Calculated properties

According to r2SCAN+rVV10, a free-standing (001) slab of antipolar orthorhombic (Pbca) ZrO2 with 2 cation layers (indices in the a, b, c = 10.1, 5.3, 5.1 Å setting, adsorbate-free) (remark: not checked against measurements; the film left that phase as it relaxed, and what it became depends on the search) has an ECN of cation layer 1 from each surface, averaged over the two sides of 4.7.
According to r2SCAN+rVV10, an m-HfO2 (-101) slab in vacuum (P21/c, 6 cation layers) (unpassivated) (remark: not checked against measurements) has an ECN of cation layer 1 from each surface, averaged over the two sides of 4.8, an ECN of cation layer 2 from each surface, averaged over the two sides of 6.8 and an ECN of cation layer 3 from each surface, averaged over the two sides of 7.05.
At the r2SCAN+rVV10 level, a freestanding (001)-oriented Hf0.5Zr0.5O2 thin film 12 cation layers thick, cut from the ferroelectric orthorhombic Pca2_1 phase (spontaneous polarization along c, Hf/Zr/Hf/Zr plane sequence, 2 H2O/26 Å² adsorbed on each face, 1 H⁺/26 Å² shifted from the + face to the − face) (remark: not checked against measurements) shows a layer-resolved ECoN, cation layer 1 from the positive (P+) polar surface of 6.7, a layer-resolved ECoN, cation layer 2 from the positive (P+) polar surface of 6.8, a layer-resolved ECoN, cation layer 3 from the positive (P+) polar surface of 6.8, a layer-resolved ECoN, cation layer 4 from the positive (P+) polar surface of 6.8, a layer-resolved ECoN, cation layer 5 from the positive (P+) polar surface of 6.8 and a layer-resolved ECoN, cation layer 6 from the positive (P+) polar surface of 6.8.